Calculated properties

According to r2SCAN+rVV10, an MFM capacitor at V = 0 (film: Pca21 Hf0.5Zr0.5O2 (001), both electrodes: W (110)) (8 cation planes thick, ordered alloy, bcc W strained to fit the film, abrupt single-domain model, polarization counted from cubic fluorite, polarized from bottom to top, with one added H atom between cation planes 3 and 4 from the bottom, one per 79 Å², neutral cell, planes counted from the interface that the polarization points away from) (remark: not checked against measurements) has a N(E_F) in cation plane 7 of 0.0081 per eV per cation and a N(E_F) in cation plane 8 of 0.22 per eV per cation.
At the r2SCAN+rVV10 level, an MFM capacitor at V = 0 (film: Pca21 HfO2 (001), both electrodes: Mo (110)) (8 cation planes thick, bcc Mo strained to fit the film, abrupt single-domain model, polarization counted from cubic fluorite, with 1/2 O added for each outermost cation at its top interface, polarized away from the top interface, planes counted from the interface that the polarization points away from) (remark: not checked against measurements) shows a N(E_F) in cation plane 7 of 0.0074 per eV per cation and a N(E_F) in cation plane 8 of 0.18 per eV per cation.
At the r2SCAN+rVV10 level, a wurtzite-type Al0.67Sc0.33N(0001) capacitor with Ti-terminated TiN(111) electrodes at zero bias (8 cation planes thick, ordered alloy with zigzag chains of the rarer cation, rock-salt TiN strained to fit the film, abrupt single-domain model, with Ru in place of the metal of the electrode's first plane at its top interface, polarized away from the top interface, planes counted from the interface that the polarization points away from) (remark: not checked against measurements; the electrode is strained by up to 5.6%; an electrode reconstructed) shows a N(E_F) in cation plane 7 of 0.010 per eV per cation and a N(E_F) in cation plane 8 of 0.042 per eV per cation.
At the r2SCAN+rVV10 level, a wurtzite-phase Al0.67Sc0.33N(0001) layer between two tungsten (110) contacts held at the same potential (8 cation planes thick, ordered alloy with zigzag chains of the rarer cation, bcc W strained to fit the film, abrupt single-domain model, polarized from bottom to top, with one N moved from the film's outermost layer into the electrode at the top interface, one per 83 Å², neutral cell, planes counted from the interface that the polarization points away from) (remark: not checked against measurements) shows a N(E_F) in cation plane 7 of 0.016 per eV per cation and a N(E_F) in cation plane 8 of 0.071 per eV per cation.
According to r2SCAN+rVV10, a shorted capacitor of tetragonal (P4mm) PbTiO3 (001) between Fe(001) electrodes (17 cation planes thick, ending in PbO, bcc Fe strained to fit the film, abrupt single-domain model, planes counted from the interface that the polarization points away from) (remark: not checked against measurements) has a N(E_F) in cation plane 7 of 1.3e-06 per eV per cation, a N(E_F) in cation plane 8 of 2.6e-06 per eV per cation, a N(E_F) in cation plane 9 of 8.5e-06 per eV per cation, a N(E_F) in cation plane 10 of 4.4e-05 per eV per cation, a N(E_F) in cation plane 11 of 8.4e-05 per eV per cation and a N(E_F) in cation plane 12 of 0.00082 per eV per cation.
According to r2SCAN+rVV10, a shorted metal-ferroelectric-metal structure of Pca2_1 Hf0.5Zr0.5O2(001) with Ta-terminated TaN(111) as top and bottom electrodes (8 cation planes thick, ordered alloy, rock-salt TaN strained to fit the film, abrupt single-domain model, polarization counted from cubic fluorite, with 1/2 O added for each outermost cation at its top interface, polarized toward the top interface, planes counted from the interface that the polarization points away from) (remark: not checked against measurements; an electrode reconstructed) has a N(E_F) in cation plane 7 of 0.0077 per eV per cation and a N(E_F) in cation plane 8 of 0.11 per eV per cation.
At the r2SCAN+rVV10 level, an MFM capacitor at V = 0 (film: Pca21 ZrO2 (001), both electrodes: W (110)) (8 cation planes thick, bcc W strained to fit the film, abrupt single-domain model, polarization counted from cubic fluorite, with 1/2 O removed and 1/2 N added for each outermost cation at its top interface, polarized toward the top interface, planes counted from the interface that the polarization points away from) (remark: not checked against measurements) shows a N(E_F) in cation plane 7 of 0.0083 per eV per cation and a N(E_F) in cation plane 8 of 0.14 per eV per cation.